{"formula": "MgAlF5", "sg": "C2/c", "xc": "DD-r2SCANH", "DD-r2SCANH minimum direct gap minus fundamental gap [eV]": 0.00}
{"formula": "Bi2O2(TeO3)", "sg": "Aem2", "xc": "DD-r2SCANH with spin-orbit coupling", "DD-r2SCANH minimum direct gap minus fundamental gap [eV]": 0.00}
{"formula": "Tl5VO5", "sg": "I-4", "xc": "DD-r2SCANH with spin-orbit coupling", "DD-r2SCANH minimum direct gap minus fundamental gap [eV]": 0.31}
{"formula": "InGa₃N₄", "sg": "Cm, No. 8", "xc": "DD-r2SCANH with spin-orbit coupling", "DD-r2SCANH minimum direct gap minus fundamental gap [eV]": 0.00}
{"formula": "Zn₂SnSiN₄", "sg": "Pmn2₁, No. 31", "xc": "DD-r2SCANH with spin-orbit coupling", "DD-r2SCANH minimum direct gap minus fundamental gap [eV]": 0.00}
{"formula": "B1 CaO", "xc": "DD-r2SCANH", "DD-r2SCANH minimum direct gap minus fundamental gap [eV]": 0.43}
{"formula": "ZnBeS₂", "sg": "P4̄m2, No. 115", "xc": "DD-r2SCANH with spin-orbit coupling", "DD-r2SCANH minimum direct gap minus fundamental gap [eV]": 0.12}
{"formula": "K₂AgGaAs₂", "sg": "Ibam, No. 72", "xc": "DD-r2SCANH with spin-orbit coupling", "DD-r2SCANH minimum direct gap minus fundamental gap [eV]": 0.00}
{"formula": "ZnCoRhO₄", "sg": "Imma, No. 74", "xc": "DD-r2SCANH with spin-orbit coupling", "DD-r2SCANH minimum direct gap minus fundamental gap [eV]": 0.00}
{"formula": "orthorhombic CaTiO₃", "sg": "Pnma, No. 62", "xc": "DD-r2SCANH", "DD-r2SCANH minimum direct gap minus fundamental gap [eV]": 0.00}
{"formula": "Ag2TiS3", "sg": "P31m", "xc": "DD-r2SCANH with spin-orbit coupling", "DD-r2SCANH minimum direct gap minus fundamental gap [eV]": 0.11}
{"formula": "TlAlSe₃", "sg": "Cc, No. 9", "xc": "DD-r2SCANH with spin-orbit coupling", "DD-r2SCANH minimum direct gap minus fundamental gap [eV]": 0.11}